Within PET-OMAD-S (machine-learned potential), NbSiTa (#69) is found to have a lowest optical phonon at the zone centre (negative if imaginary) of 89.99 cm⁻¹.

Within HSE06, Ca6Ge2O (Fm-3m) (on the lattice of Ca6Sn2O) is found to have a lowest optical phonon at the zone centre (negative if imaginary) of -68.35 cm⁻¹.

Within SevenNet-l3i5 (machine-learned potential), Mn3HgTe4 (Pm) (remark: not the ground state) is found to have a lowest optical phonon at the zone centre (negative if imaginary) of 23.04 cm⁻¹.

Within r2SCAN, As₂BaMg₂O₈ (#148) (at 3 GPa) is found to have a lowest optical phonon at the zone centre (negative if imaginary) of 96.68 cm⁻¹, a mean electronic relative permittivity of 3.062, a long-wavelength refractive index (mean over directions) of 1.750 and a birefringence (extraordinary less ordinary index) of -0.019.